Computed values

crystal & space group & system & method & distance between the C-C neighbours that the load stretches most (at 0% shear strain) [Å] \\
\hline
C & P6$_3$/mmc, hexagonal & graphite-type structure, (10-10)[-12-10] shear, all other stress components relaxed & r²SCAN+rVV10 & 1.417 \\